Calculated properties

r2SCAN with independent particles and HSE06's gap, at long wavelengths gives NaCl-type TlBr an independent-particle birefringence Δn in the long-wavelength limit of 0.000 and a static refractive index in the independent-particle approximation of 2.15. When TlBr (Pm-3m) is measured, the refractive index is 2.35 (at 5000 nm).